silicon (space group Fd-3m), Al substituting for Si at the (111) coherent twin boundary, defect charge of -1 by r²SCAN (VASP) (remark: not checked against measurements) -> segregation energy (on the site nearest the fault plane, negative if bound) -0.025 eV
hydroxylated monoclinic ZrO2(-111) surface (4.5 bridging OH/nm²), O atom (bonded to Ru, and to Zr of the surface; one of 2 alike) of intact adsorbed RuO4, adsorbate coverage of 0.75 per nm² by PBEsol ΔSCF on r²SCAN+rVV10 geometries (remark: its lab check passed, but had no case like this; a bond of the surface opens; less sure, as electrons probably drifted into a level that the hole pulls down) -> core-level O 1s binding energy (from the vacuum level of the adsorbate-free surface, calibrated to one measured line) 535.42 eV, core-level O 1s binding-energy shift (relative to the substrate's own line) 0.59 eV
a-GaZnO (Ga:Zn = 1:2), O atom (bonded to 1 Ga and 2 Zn; 3.57 Å from the defect) at interstitial H (charge -1; as a hydroxyl; nearest metals Ga at 2.3 Å, Zn at 2.4 Å, Ga at 2.7 Å, Ga at 2.8 Å and Zn at 2.9 Å) by LAK on r²SCAN geometries (remark: such values missed their lab check; a learned potential made the glass; metals trap two of the electrons, and in HSE06 such forms are almost never as stable as charge +1) -> quadrupole coupling C_Q of ¹⁷O 4.08 MHz
Cl in place of one N atom in the top plane of the N-terminated ε-TaN(10-11) surface, Cl relaxes off the site by BEEF-vdW on rescaled rev-vdW-DF2 geometries (remark: the same calculation in rev-vdW-DF2 missed its lab check on pure metals; metastable, as the impurity lies lower away from the site) -> substitution energy (Cl taken from gaseous HCl minus ½ H2, N returned to gaseous NH3 minus 3/2 H2) -0.02 eV, segregation energy (from the like site 4.8 Å deep, negative if this site is favored) -5.82 eV
bixbyite indium sesquioxide, point defect Na_In, C2 site of the In sublattice, no net charge, 1x10^20 defects per cm^3 by PBEsol (partly with r²SCAN force constants) + T-matrix and Boltzmann transport (remark: the same calculation in r2SCAN missed its lab check) -> lattice thermal conductivity at 300 K (free paths limited by boundaries to 20 nm) 3.12 W/(m K), lattice thermal conductivity at 300 K (free paths limited by boundaries to 100 nm) 4.90 W/(m K), lattice thermal conductivity at 300 K (free paths limited by boundaries to 1000 nm) 7.98 W/(m K)
adsorbate-free W(100), one impact of a neutral 25 eV He atom, incident along the normal, on a line that passes 0.81 Å from W at the top and 1.67 Å from W 1.5 Å below the top, slab at 0 K by RPBE on r²SCAN geometries (remark: not checked against measurements; one trajectory, not a mean; too near zero to tell its sign) -> lasting energy change (of the relaxed slab and whatever left it, at rest, over the untouched slab and the free projectile) 0.01 eV
gas-phase reaction WF5(OH) → WF5 + OH by CCSD(T)//PBE0-D3(BJ) (remark: not checked against measurements) -> bond dissociation enthalpy at 298 K 405.1 kJ/mol
monoclinic hafnium dioxide, Si_Hf-H_i pair, charge 0, spin 1/2, about C1 symmetry, nucleus: O with 1 Si at 1.67 Å and 2 Hf at 2.13 to 2.18 Å, 1.67 Å from the atom with the most spin by DFT-HSE06 (remark: this charge is never the stable one) -> isotropic ¹⁷O hyperfine coupling a -56.7 MHz, axial ¹⁷O hyperfine coupling b (A∥ = a + 2b) -13.0 MHz, quadrupole coupling eQVzz/h of ¹⁷O -3.03 MHz, field-gradient asymmetry η 0.65, net spin on the atom (in its Voronoi cell) 0.074 electrons, net s spin on the atom (in its PAW sphere) 0.007 electrons